Simulation summary

HSE06 hybrid DFT predicts that H interstitial in amorphous In-Ga-Zn-O (In:Ga:Zn = 1:1:2) (E_F − E_CBM = 0, Δμ = 0 with respect to ½H2) (remark: a learned potential made the glass; the activation energy is too high, to judge by measurements) has a σ(E_f,min + E_m,LR) over samples, q = +1 of 0.10 eV.
DD-PBE0 gives interstitial H in amorphous In-Si-Zn oxide (In:Si:Zn = 3:1:2) (Fermi level at the conduction band minimum, against ½H2) (remark: a learned potential made the glass; the activation energy is too high, to judge by measurements on In-Ga-Zn oxides) a σ(E_f,min + E_m,LR) over samples, q = +1 of 0.09 eV.